{"formula": "LaAg₅Te₄", "sg": "Immm", "xc": "r2SCAN+rVV10", "nearest neighbours (Ag–Te) [Å]": 2.79, "nearest neighbours (La–Te) [Å]": 3.24}
{"formula": "Sc₄Pd₁₅Sn", "sg": "P4/mmm", "xc": "r2SCAN", "electrons per atom (filled shells, Sn 5p)": 2.4, "band centre from the Fermi level (filled shells, Sn 5p) [eV]": -4.32}
{"formula": "Na₂RaP₂", "sg": "I4/mmm", "xc": "r2SCAN+rVV10", "mean Bader basin volume (Na) [Å³]": 9.9, "mean Bader basin volume (Ra) [Å³]": 33.0, "mean Bader basin volume (P) [Å³]": 36.9}
{"formula": "In₆SnBi₂", "sg": "Amm2", "xc": "r2SCAN+rVV10", "interband ε2 (3 eV)": 13, "interband ε2 (5 eV)": 2.5}